Calculated properties

Within PET-OMAD-S (machine-learned potential), rhombohedral ordered Mg0.2Cd0.8S (space group R3m, rhombohedral) is found to have a lowest optical phonon at the zone centre (negative if imaginary) of 28.61 cm⁻¹.

HfTiCN (space group Pmma) was studied in PET-MAD-S 1.6 (machine-learned potential), where its lowest optical phonon at the zone centre (negative if imaginary) equals 138.5 cm⁻¹.

Within hybrid DFT (HSE06), Sc3Se2S (space group Immm) (-1% uniaxial strain along [001]) is found to have a lowest optical phonon at the zone centre (negative if imaginary) of 93.90 cm⁻¹.

AlB2-type CaSi2 was studied in HISS, where its lowest optical phonon at the zone centre (negative if imaginary) equals -123.9 cm⁻¹.

Be2Zn3S3Te2 (space group R3m) was studied in DFT (PBEsol), where its lowest optical phonon at the zone centre (negative if imaginary) equals 38.26 cm⁻¹.

Within hybrid DFT (HSE06), cubic WPt3 (space group Pm-3m, cubic) is found to have a lowest optical phonon at the zone centre (negative if imaginary) of 96.55 cm⁻¹.

tetragonal In2Al2AsSb3 (space group P-4m2, tetragonal) was studied in DFT (LDA), where its lowest optical phonon at the zone centre (negative if imaginary) equals 35.24 cm⁻¹.

Within DFT (PBEsol), tetragonal CaCuAl (space group P4/nmm, tetragonal) is found to have a lowest optical phonon at the zone centre (negative if imaginary) of 121.0 cm⁻¹, a resistivity from phonons at 300 K (in the basal plane) of 7.539 μΩ cm, a resistivity from phonons at 300 K (along c) of 35.66 μΩ cm, an electron-phonon coupling constant λ of 0.282 and an electrons' mean free path at 300 K of 11.77 nm.

orthorhombic FeB4 (space group Immm, orthorhombic) was studied in PET-OMat-S (machine-learned potential), where its lowest optical phonon at the zone centre (negative if imaginary) equals 387.4 cm⁻¹.

triclinic C2ClNO (space group P-1, triclinic) (at 6 GPa) was studied in rVV10, where its lowest optical phonon at the zone centre (negative if imaginary) equals 106.6 cm⁻¹.

orthorhombic Cs3Au2I (space group Immm, orthorhombic) (-3% uniaxial strain along [001]) was studied in PET-OMat-S (machine-learned potential), where its lowest optical phonon at the zone centre (negative if imaginary) equals 25.60 cm⁻¹.

monoclinic Rb2CsKAg4Te4 (space group C2/m, monoclinic) was studied in DFT (r2SCAN), where its lowest optical phonon at the zone centre (negative if imaginary) equals 32.37 cm⁻¹.

Within DFT (PBEsol), tetragonal PbGeO4 (space group I4_1md, tetragonal) is found to have a lowest optical phonon at the zone centre (negative if imaginary) of 61.97 cm⁻¹.

Within DFT (PBEsol), Hg2SeTe (space group P3m1) (+2.25% uniaxial strain along [1-100]) is found to have a lowest optical phonon at the zone centre (negative if imaginary) of 17.00 cm⁻¹.

orthorhombic MnAl (space group Cmcm, orthorhombic) was studied in PET-OMat-S (machine-learned potential), where its lowest optical phonon at the zone centre (negative if imaginary) equals 79.95 cm⁻¹.

VFe4AlGe2 (space group R-3m) was studied in DFT (PBEsol), where its lowest optical phonon at the zone centre (negative if imaginary) equals 164.6 cm⁻¹.

Within PET-OMat-S (machine-learned potential), cubic Ti2NbSn (space group Fm-3m, cubic) is found to have a lowest optical phonon at the zone centre (negative if imaginary) of 147.5 cm⁻¹.

Within DFT (r2SCAN), tetragonal KHI2 (space group I4/mcm, tetragonal) (+1.5% biaxial strain in the (001) plane) is found to have a lowest optical phonon at the zone centre (negative if imaginary) of 28.53 cm⁻¹, a mean electronic relative permittivity of 3.280, a long-wavelength refractive index (mean over directions) of 1.811 and a birefringence (extraordinary less ordinary index) of -0.257.

orthorhombic Sr2ThS4 (space group Cmmm, orthorhombic) was studied in SevenNet-l3i5 (machine-learned potential), where its lowest optical phonon at the zone centre (negative if imaginary) equals 47.09 cm⁻¹.

MgLa2SnO6 (space group R-3) was studied in optPBE-vdW, where its lowest optical phonon at the zone centre (negative if imaginary) equals -29.43 cm⁻¹.

cubic Cs3TeO4F (space group P-43m, cubic) was studied in DFT (r2SCAN), where its lowest optical phonon at the zone centre (negative if imaginary) equals 23.33 cm⁻¹.

monoclinic Ga3SbS3 (space group Cm, monoclinic) was studied in DFT (r2SCAN), where its lowest optical phonon at the zone centre (negative if imaginary) equals 48.35 cm⁻¹.

Within DFT (PBEsol), orthorhombic AgAuSn8 (space group C222, orthorhombic) (-2% biaxial strain in the (100) plane) is found to have a lowest optical phonon at the zone centre (negative if imaginary) of 23.40 cm⁻¹.

cubic Cs2KIrH6 (space group Fm-3m, cubic) was studied in DFT (LDA), where its lowest optical phonon at the zone centre (negative if imaginary) equals 71.62 cm⁻¹.